Calculated properties

| Compound | Space group | System | Functional | Remark | Electron work function [eV] | experimental value |
|---|---|---|---|---|---|---|
| rock-salt MnO(0 0 1) surface | Fm3̄m | film 13.3 angstroms in thickness | DFT-LDA | not the ground state | 2.82 | - |
| Al₆CuNi₅(0 1 0) surface | Cmmm | film 12.2 angstroms in thickness | r²SCAN+rVV10 | - | 4.84 | - |
| NbVO₄(1 0 0) surface | Imm2 | film 7.9 angstroms in thickness | RPBE | - | 4.01 | - |
| NbTiC(112̄0) surface | P3m1 | film 7.7 angstroms in thickness | DFT (PBE) | - | 3.28 | - |
| ZnCu | - | thin (110)-oriented layer, ca. 8 Å thick, outermost copper exchanged for titanium | DFT (PBE) | - | 4.54 | - |
| PtNiSi2 | Pmn21 | (100) surface, 5.3 Å film | RPBE | - | 4.56 | - |
| α-AgF₂ | Pbca | two-dimensional crystal, N = 2 layers | r²SCAN+D3(BJ) | - | 7.06 | - |
| CoCl₂ | - | two-dimensional crystal | DFT (PBEsol) | - | 5.97 | - |
| vacancy-ordered double perovskite Cs2WCl6 | Fm-3m | (111) surface, 12.2 Å film | DFT (PBE) | - | 3.82 | - |
| NbWS4 | Cm | sheet, 2 layers | DFT (PBE) | - | 5.98 | - |
| VWO₄(0 1 0) surface | Cmmm | film 13.5 angstroms in thickness | DFT-LDA | - | 5.79 | - |
| Mo(0 0 1) surface | - | film 6.3 angstroms in thickness | DFT-LDA | - | 4.30 | work function 4.4 eV (single crystal, (001) face) |